Simulation summary

the filling of voids (a learned potential's choice of filling) predicts that monoclinic NiTi(PO₄)₂ (C2/m) (element: Li) has a Li atoms taken up per formula unit of 1. the filling of voids (r2SCAN) gives GeSi7 (P-43m) (element: Li) a Li atoms taken up per formula unit of 4.